H8TiN2F6 in P-3m1 by SG4 (remark: doubtful: it includes the strain energy of another functional's geometry) -> formation energy from the elements -1.7 eV atom⁻¹
ordered Rb0.5K0.5PbBi in P3m1 by r2SCAN+SOC -> formation energy from the elements -0.4 eV atom⁻¹